r²SCAN on HSE06 geometries run on InGaZnO4 (P2/m), Se on O's site, Ga and Zn ordered in rows, charge +1, spin 1/2, on the O site with 2 Ga and 2 Zn at a mean 2.03 Å, about Cs symmetry, nucleus: In with 6 O at 2.13 to 2.25 Å, 4.65 Å from the atom with the most spin, mean of 2 alike (remark: this charge is never the stable one) finished: ¹¹⁵In nuclear quadrupole coupling constant = 196 MHz, spin-up minus spin-down electron count in the atom's Voronoi cell = 0.000 electrons
r²SCAN on HSE06 geometries run on bixbyite indium oxide, Y-for-In substitution, charge +1, spin 1/2, on the In site with 6 O at a mean 2.19 Å, about C2 symmetry, nucleus: In with 5 O at 2.10 to 2.20 Å, 2.53 Å from the atom with the most spin, mean of 2 alike finished: ¹¹⁵In nuclear quadrupole coupling constant = -117 MHz, spin-up minus spin-down electron count in the atom's Voronoi cell = -0.003 electrons